Computed values

* VCoGe (space group No. 216): N12-SX calculated band gap 1.56 eV
* Nb<sub>2</sub>MoS<sub>2</sub>Se<sub>4</sub> (space group No. 156), +1.2% strain applied along the [11-20] axis: rev-vdW-DF2 calculated band gap 0.00 eV